Simulation summary

| Compound | System | Method | Mean net Bader charge of Mo [e] | Mean net Bader charge of Hf [e] | Mean net Bader charge of O [e] |
|---|---|---|---|---|---|
| Pbcn HfO2 with 12.5% Mo on the cation sublattice and 6.25% of the cation sites left vacant for charge compensation | stress-free, Hf26Mo4O64 SQS supercell, one configuration | r2SCAN+rVV10 | 2.86 | 2.73 | -1.29 |